Task: estimate the r2SCAN on HSE06 geometries result for a Be–Be defect pair (BeB–BeB) in h-BN [P63/mmc] (at the measured lattice, charge -1, spin 1/2, about C2 symmetry, nucleus: B with 3 N at 1.41 to 1.47 Å, 2.86 Å from the atom with the most spin, mean of 2 alike).
Answer: quadrupole coupling eQVzz/h of ¹¹B 3.77 MHz and net spin on the atom (in its Voronoi cell) 0.003 electrons